r2SCAN predicts that the Ti-Cu-Ga compound TiCuGa (Imma, no. 74) has a plasma energy of 4.01 eV, a v$_{F}$,rms of 4.31 ×10⁵ m/s, a ρ·λ of 13.9 ×10⁻¹⁶ Ω m², a ħω_p,min of 3.65 eV, a largest principal plasma frequency of 4.44 eV and a resistivity scaling figure of merit ρλ for the best axis of 11.8 ×10⁻¹⁶ Ω m².
r2SCAN gives the titanium tantalum phosphide Ti$_{2}$TaP (Cmcm, no. 63) a rigidity modulus of 96.3 GPa, a Young's modulus E of 246 GPa, a Poisson ratio (ν) of 0.28, a density ρ of 8.27 g cm⁻³, a bulk modulus of elasticity of 182 GPa and a universal anisotropy of 0.13.
r2SCAN gives the vanadium sulfide VS (P$\bar{6}$m2, no. 187) a logarithmic volume derivative of the magnetic moment of 11.5 and a bulk modulus of elasticity of 127 GPa.
r2SCAN gives BaV2TeO8 (C2/m) an electron effective mass for density of states calculations of 1.4 m_0, an effective density of states in the conduction band at room temperature of 4.4e+19 cm^-3, an E$_{CB2}$ − E$_{CB1}$ of 0.40 eV, a hole eff. mass of 3.1 m_0, a m$_{dh}$* of 3.2 m_0 and a 300 K effective density of valence-band states N$_{V}$ of 1.4e+20 cm^-3.